Sr2Ag3ZnAl4 (space group C222), Cd substituting for Ag (4-fold site), 1 in 9 / DFT-r2SCAN / density of states within about 0.4 eV of the Fermi level: 0.427 states/eV per atom
MgCd3Hg2Te6 (space group P1), Ga substituting for Hg (site 1 of 2), 1 in 4 / MS1 / calculated gap between filled and empty levels: 0.000 eV
RuSc<sub>2</sub>LiO<sub>6</sub> (space group P2<sub>1</sub>/c) / optB88-vdW (remark: not the ground state) / largest spin moment on one atom: 1.812 μB
InPd<sub>3</sub> (space group P6<sub>3</sub>/mmc), (0001) surface, 6.8 Å film / r²SCAN+rVV10 / work function: 4.87 eV